Within N12, monoclinic Sc2Zr3Co2 (C2/m) (at a pressure of 1.5 GPa) is found to have a DOS within ~0.2 eV of EF of 1.213 states/eV per atom.
hexagonal ordered Mg0.5Zn0.5Se (P-6m2) (+2% uniaxial strain parallel to [0001]) was studied in PBEsol, where its minimum optical phonon frequency ω_min at the Γ point (imaginary modes negative) equals -119.5 cm-1.
tetragonal Mg2SnS4 (I-42m) was studied in SG4, where its Debye temperature ΘD from the average sound velocity equals 229.6 K.
Within N12-SX, rhombohedral InRhF6 (R-3) is found to have a calculated direct band gap of 3.942 eV and a hole conductivity effective mass (directional harmonic mean) of 5.102 mₑ.
Within BEEF-vdW, tetragonal O (P41212) is found to have a largest single-site spin moment (m_max) of 0.822 μB and an energy difference ΔE with respect to the C2/m phase of 4.06 meV/atom.
L10 NiPd (P4/mmm) was studied in LDA, where its DOS within ~0.2 eV of EF equals 1.619 states/eV per atom, its avg. Fermi velocity vF equals 2.796 10⁵ m/s, its spin polarization near the Fermi level equals -71.29 % and its largest single-site spin moment (m_max) equals 0.777 μB.
Within WC, Ti2Ag (I4/mmm) (+1.5% uniaxial strain along [100], other dimensions held) is found to have a DOS within ~0.2 eV of EF of 0.710 states/eV per atom and an avg. Fermi velocity vF of 3.243 10⁵ m/s.
Within PBEsol, CdGeTeO6 (P312) (remark: doubtful) is found to have a hole conductivity effective mass (directional harmonic mean) of 1.217 mₑ.